Computed values

r2SCAN on HSE06 geometries run on 4H-carborundum, pair made of a C self-interstitial and vanadium on the Si site, 4H polytype, charge +2, spin 1/2, on the quasi-cubic site of Si, about Cs symmetry, nucleus: C with 1 C at 1.46 Å, 3 Si at 1.91 to 2.17 Å and 1 V at 2.13 Å, 2.13 Å from the atom with the most spin (remark: in a test radical the isotropic part was over 25% off the all-electron value) finished: A_iso(¹³C) = -5.32 MHz, dipolar ¹³C hyperfine coupling constant T (A∥ = a_iso + 2T) = 6.44 MHz
DD-PBE0 on HSE06 geometries run on cubic diamond (carbon), Ni substitutional, charge 0, spin 1, about C3v symmetry, nucleus: C with 4 C at 1.54 to 1.56 Å, 2.94 Å from the atom with the most spin, mean of 3 alike finished: A_iso(¹³C) = 4.00 MHz, dipolar ¹³C hyperfine coupling constant T (A∥ = a_iso + 2T) = -0.50 MHz, ∫(ρ↑ − ρ↓) dV over the atom's Voronoi cell = 0.011 electrons